Calculated properties

Within r²SCAN, Mo2CuAl5 (P4/mmm) is found to have a total magnetic moment per atom of 0.00 μ_B/atom.
Within r²SCAN+rVV10, hexagonal Mg(0001)/hexagonal LiPd(101̄1) is found to have a work of separation W_sep of 2.05 J/m², a minimum atom–atom distance between film and substrate of 2.60 Å and a contact potential of 0.140 eV.
Within r²SCAN+rVV10 with HSE06 band edges, P63mc BeO(11-20) on F-43m InSb(110) is found to have a valence-band edge of BeO above that of InSb of -4.01 eV and a conduction-band edge of BeO above that of InSb of 5.37 eV.
the Bi₂Te₃/HfSSe vdW heterojunction was studied in r²SCAN+rVV10 with HSE06 band edges, where its conduction-band edge of Bi₂Te₃ above that of HfSSe equals -0.281 eV.